MACE-MPA-0 (machine-learned potential) predicts that a copper-on-platinum substitution (Cu_{Pt}) (next to 12 Pt) in MgPt7 [No. 225] (1-in-28 replacement) has a ΔE_sub of -0.01 eV.

DFT (PBEsol) gives a sodium-on-nickel substitution (Na_{Ni}) in nickel disilicide [No. 225] (1-in-8 replacement) a ΔE_sub of 5.01 eV.